compound; symmetry; case; method; remark; ionization energy [eV]; observed
(001) Li4PH surface; I41/a, #88; slab thickness = 12.1 Å; HSE06@PBE; -; 3.83; -
alpha-hafnium nitride chloride; -; 2D form, layer count 2; HSE03; -; 6.76; -
(010) SnGe2N4 surface; P21/m, #11; slab thickness = 8.0 Å; r²SCAN; -; 5.98; -
CeZrO2S2; R3m; sheet, 1 layer; LDA; doubtful; 6.96; -
Ge2PBr; Pmn21, #31; 2D form, 1 monolayer; HSE06@PBE; -; 5.73; -
(0001) alpha-quartz silica surface; -; slab thickness = 7.4 Å; PBE; -; 8.45; SiO2 (amorphous): ionisation energy = 9.4 eV
(001) PtSiS surface; P213, #198; slab thickness = 11.7 Å; PBE; -; 5.48; -
CaIn2P2; P63/mmc; (11-20) surface, 8.0 Å film; r2SCAN+D4; -; 4.05; -
(11-20) LaBiS3 surface; P3m1, #156; slab thickness = 6.9 Å; PBE; -; 5.12; -
magnesium titanate; -; film, in (0001) orientation,, t ≈ 9 Å, outermost Ti atoms replaced with Sn; HSE06; -; 6.63; -
(010) yttrium niobate surface; Imm2, #44; slab thickness = 6.6 Å; PBE; -; 6.70; -
(110) ordered Hf0.5Ti0.5O2 surface; I41/amd, #141; slab thickness = 4.8 Å; PBEsol; -; 7.59; -
Bi3SbTe6; Cm, #8; 2D form, layer count 2; r2SCAN+D3(BJ); doubtful; 5.05; -
molybdenum sulfide selenide; C2/m, #12; 2D form, layer count 2; r2SCAN+D3(BJ); -; 5.44; -
Hf2ZrS4Te2; -; 2D form; HSE06@PBE; -; 6.02; -
(100) ordered KCl0.6Br0.4 surface; Immm, #71; slab thickness = 9.0 Å; PBEsol; -; 5.75; -
α-SnO; P4/nmm; sheet, 3 layers; LDA; -; 4.56; SnO (P4/nmm): ionisation energy = 4.65 eV (film, p-type, measured in air, photoelectron spectroscopy in air)
ordered In0.5Ga0.5Se; R3m, #160; 2D form, layer count 4; PBE+D3(BJ); doubtful; 4.96; -
(11-20) ordered Ba0.5Ca0.5F2 surface; R-3m, #166; slab thickness = 10.3 Å; PW91; -; 6.38; -
BiIr2NbS8; Pmn21, #31; 2D form, layer count 2; PBE+D3(BJ); doubtful; 5.59; -
molybdenum dioxide; -; 2D form; r²SCAN; -; 6.94; -
(11-20) SrMg2Bi2 surface; P-3m1, #164; slab thickness = 4.8 Å; PBE; -; 4.41; -
HfO2; P42/nmc; (100) surface, 14.1 Å film; PBE; -; 5.83; -
(100) ordered Ca0.5Sr0.5O2 surface; I422, #97; slab thickness = 7.3 Å; PBE0@PBE; -; 5.34; -